Calculations on MgGa$_2$Se$_2$Te$_2$ in C2, no. 5 with r2SCAN yield a shortest distance from Mg to its first shell of neighbours of 2.606 Å and a longest distance from Mg to its first shell of neighbours of 2.808 Å.